DFT results

HSE06 gives intermetallic Ta10Nb3 [P-1] (remark: doubtful: it includes the strain energy of another functional's geometry) an E_form of 0.0 eV/atom.
HSE06+D3(BJ) predicts that Br_Se (site 2 of 5) in Hf5S3Se5Te2 [P3m1] (1-in-15 replacement) has a substitution energy E_sub of 0.1 eV.